Calculated properties

DD-r²SCANH predicts that α-GeSe [Pnma] (-0.5% biaxial strain in the (001) plane) has a theoretical VBM–CBM gap of 1.42 eV. Experiment gives unstrained GeSe (orthorhombic distorted rocksalt, Pnma) a band gap of 1.1 eV.

optB88-vdW gives L12 Ni3Fe (+2.4% biaxial strain in the (001) plane) a theoretical VBM–CBM gap of 0.00 eV.